At the HSE06 level, BaHg2 in Imma, No. 74 shows a near-Fermi-level density of states (DOS, window half-width ≈ 0.2 eV) of 0.618 states/eV per atom.
At the LDA level, InPt2Y2 in Immm, No. 71 shows a near-Fermi-level density of states (DOS, window half-width ≈ 0.2 eV) of 0.583 states/eV per atom.
According to GGA-PBEsol, Cd2PbPtSr in I4mm, No. 107 (on the lattice of SrMg2PtPb) has a near-Fermi-level density of states (DOS, window half-width ≈ 0.2 eV) of 0.533 states/eV per atom.
At the r2SCAN+rVV10 level, D022 Pd3V shows a near-Fermi-level density of states (DOS, window half-width ≈ 0.2 eV) of 0.808 states/eV per atom, a mean carrier speed at the Fermi energy of 3.343 10⁵ m/s, an electron spin polarization in an energy window around EF of 43.34 % and a largest atomic spin magnetic moment of 1.448 μ_B.
At the mBEEF level, CoGaMn2 in F-43m, No. 216 (+3.6% biaxial strain in the (001) plane, other dimensions held) shows a near-Fermi-level density of states (DOS, window half-width ≈ 0.2 eV) of 0.633 states/eV per atom, a mean carrier speed at the Fermi energy of 3.394 10⁵ m/s, an electron spin polarization in an energy window around EF of -27.83 %, a largest atomic spin magnetic moment of 3.713 μ_B, an energy relative to the unstrained structure of 24.40 meV/atom and an average of the two in-plane principal stresses (tension taken as positive) of 8.160 GPa.
At the OFR2 level, Ga3PtY2 in Cm, No. 8 shows a near-Fermi-level density of states (DOS, window half-width ≈ 0.2 eV) of 0.436 states/eV per atom.
At the HSE03 level, InLaZn4 in Cmmm, No. 65 shows a near-Fermi-level density of states (DOS, window half-width ≈ 0.2 eV) of 0.250 states/eV per atom.
At the HSE06 level, Pt2Mo-type Ni2V in Immm, No. 71 (-2.4% biaxial strain in the (001) plane, other dimensions held) shows a near-Fermi-level density of states (DOS, window half-width ≈ 0.2 eV) of 0.540 states/eV per atom, a mean carrier speed at the Fermi energy of 5.419 10⁵ m/s, an energy relative to the unstrained structure of 23.36 meV/atom and an average of the two in-plane principal stresses (tension taken as positive) of -15.17 GPa.
According to v2-sregTM, AsAu3Te4 in I-42m, No. 121 (+2.25% biaxial strain in the (001) plane, other dimensions held) has a near-Fermi-level density of states (DOS, window half-width ≈ 0.2 eV) of 0.497 states/eV per atom.
According to LDA, BeCu2GeTe4 in I-42m, No. 121 has a near-Fermi-level density of states (DOS, window half-width ≈ 0.2 eV) of 0.177 states/eV per atom.
According to r2SCAN+rVV10, Ru5Ta in P-62m, No. 189 has a near-Fermi-level density of states (DOS, window half-width ≈ 0.2 eV) of 1.003 states/eV per atom.
According to r²SCAN, RuCuAl in Cmcm has a near-Fermi-level density of states (DOS, window half-width ≈ 0.2 eV) of 0.699 states/eV per atom.
At the mBEEF level, BN3Ti4 in Pm-3m, No. 221 shows a near-Fermi-level density of states (DOS, window half-width ≈ 0.2 eV) of 0.342 states/eV per atom.
According to TM, AgCu3 in P-6m2, No. 187 (remark: doubtful: the cell isn't fully relaxed) has a near-Fermi-level density of states (DOS, window half-width ≈ 0.2 eV) of 0.315 states/eV per atom and a mean carrier speed at the Fermi energy of 10.36 10⁵ m/s.
According to BEEF-vdW, BaTiMnP2O in Pmmm has a near-Fermi-level density of states (DOS, window half-width ≈ 0.2 eV) of 0.524 states/eV per atom, an electron spin polarization in an energy window around EF of 2.09 % and a largest atomic spin magnetic moment of 3.196 μ_B.
At the r²SCAN level, BaGaPdZn2 in Imm2, No. 44 (at 2 GPa) shows a near-Fermi-level density of states (DOS, window half-width ≈ 0.2 eV) of 0.443 states/eV per atom.